DFT results

PBEsol+SOC run on MoTi3Zr2N6 [Cm, no. 8] finished: computed band gap Eg = 0.00 eV
GGA-PBEsol run on Zn4Pt4InMg3 [Pmm2, no. 25] finished: volume per atom = 16.1 Å^3/atom
GGA-PBEsol run on Ge2N2O [Cm, no. 8], neutral nitrogen vacancy defect (Vac_N), 30 atoms per supercell finished: net spin magnetic moment per cell = 0.998 Bohr magnetons, highest spin moment of any atom = 0.173 Bohr magnetons
GGA-PBEsol run on ordered K0.5Na0.5I(11-20) [R-3m, no. 166], 9.4 Å thick finished: ionization energy = 5.55 eV